First-principles data

1. amorphous HfO<sub>2</sub> with 6.7×10¹⁴ OH/cm², reaction Hf(NEtMe)4 → HfC12H32N4(H)* (in which the surface's O-H bond parts, with what it took from the surface in brackets; Hf(NEtMe)4 = tetrakis(ethylmethylamido)hafnium) at a full inhibitor layer of butanethiol (bound by BuSH + OH* → C4H9S* + H2O; 3.3 per nm²), less one molecule per cell,, lateral cell area 1.19 nm², under 10 Pa of gas: transition-state theory on optB88-vdW//r2SCAN+rVV10 (remark: not checked against measurements; from a constrained structure, not a true saddle; one patch of a glass that a learned potential made; the product can fall back, so it assumes a further step that takes 1 s; with estimated vibrations) log10 of the net rate per site in s⁻¹, ignoring competing reactions (150 °C) 3.2, log10 of the net rate per site in s⁻¹, ignoring competing reactions (250 °C) -0.5, log10 of the net rate per site in s⁻¹, ignoring competing reactions (350 °C) -3.4